DFT results

- BaPbZr2O6 (space group Amm2), -1% biaxial strain in the (100) plane: PBEsol effective mass of electrons 0.70 m₀
- ordered Mg₀.₄Zn₀.₆O (space group R3m, No. 160): PBE effective mass of electrons 0.22 m₀
- Cs₂CuScCl₆ (space group P-3m1, No. 164), -1.5% biaxial strain in the (11-20) plane, other dimensions held: PBEsol effective mass of electrons 1.39 m₀
- PbZnSeTe (space group P3m1, No. 156): GLLB-SC effective mass of electrons 0.39 m₀